Calculated properties

crystal, space group, system, method, result
AgZn2AlS4, I-42m, "Ga_Al defect, 1 in every 4 substituted", r2SCAN, "unit-cell parameter a 5.543 angstrom; cell length c 10.63 angstrom; ⟨dNN⟩ (dopant site, 4-fold coordination) 2.281 angstrom; volume change per atom 0.180 %"
Ge6Si3C, Cm, -, GFN1-xTB (tight binding), average DOS within approximately ±0.4 eV of the Fermi level 0.114 states/eV per atom
Hf3Ta4C7, P-1, "Sc_Hf defect (site 2 of 2), 1 in every 6 substituted", PBEsol, average DOS within approximately ±0.4 eV of the Fermi level 0.263 states/eV per atom
Ni5SiSe2, I4/mmm, "sheet, 1 layer thick", HSEsol, average DOS within approximately ±0.2 eV of the Fermi level 0.401 states/eV per atom
AgNCO, P21/m, "P_O defect, 1 in every 8 substituted", HSE06+D3(BJ), computed largest gap near EF 1.085 eV; computed gap between the highest occupied and lowest unoccupied levels 0.640 eV; total spin magnetic moment of the cell 1 μ_B; maximum spin magnetic moment on a single atom 0.124 μ_B
Hf5Co2Sb, Fmmm, "neutral Hf_Co defect, supercell size: 32 atoms", vdW-DF2, average DOS within approximately ±0.4 eV of the Fermi level 1.020 states/eV per atom
ordered AlP0.6Sb0.4(100) surface, Imm2, t_film = 4.1 Å, HSE06, surface energy 0.6 J/m2
Cd4Hg3Te7, Imm2, "neutral Te_Hg defect (site 2 of 3), vs. pure elements, 28 atoms/cell", PBEsol, E_f 1.5 eV